First-principles data

[r2SCAN+U] monoclinic HfCrSbO6 (No. 14): ρ = 7.41 g/cm^3, energy relative to the most stable decomposition products = 38 meV per atom
[r2SCAN+U] orthorhombic V2MgO5 (No. 63): ρ = 3.39 g/cm^3, energy relative to the most stable decomposition products = 20 meV per atom